Task: estimate the HSE06 result for YCo in P6_3/mmc.
Answer: net magnetic moment μ 0.28 μ_B/atom
Experimentally, YCo (amorphous) has a saturation moment per atom of 0.3 μB (film, 4.2 K).